Crystal & Symmetry & Method & Volume [Å^3/atom] \\
\hline
Hf2Ni2GaAs & I-42d & r2SCAN & 16.5 \\